Na5SiAs3 (P21/c) was studied in HSE06 hybrid DFT, where its calculated lowest direct bandgap equals 1.63 eV and its bandgap calculated with spin–orbit coupling (SOC) equals 1.60 eV.

Y3Cu2CmO8 (P4mm) was studied in r2SCAN+U, where its calculated lowest direct bandgap equals 0.51 eV and its bandgap calculated with spin–orbit coupling (SOC) equals 0.00 eV.

Within HSE06 hybrid DFT, tetragonal EuCs2At4 (I4/mmm, no. 139) is found to have a calculated lowest direct bandgap of 2.99 eV.

trigonal C12H24Br8Fe2N24Zn (P-3, no. 147) was studied in r2SCAN+rVV10, where its calculated lowest direct bandgap equals 2.10 eV.

bonattite (CuSO4·3H2O) was studied in HSE06 hybrid DFT, where its calculated lowest direct bandgap equals 4.41 eV.

Within HSE06 hybrid DFT, K9Sm3Si12O32F2 (P-1) (remark: 4f levels left out) is found to have a calculated lowest direct bandgap of 6.33 eV.

cubic Sr3N2 (Ia-3, no. 206) was studied in HSE06 hybrid DFT, where its calculated lowest direct bandgap equals 1.21 eV and its bandgap calculated with spin–orbit coupling (SOC) equals 1.19 eV.

Within HSE06 hybrid DFT, CaRhTeO6 (P-31c) is found to have a calculated lowest direct bandgap of 1.85 eV.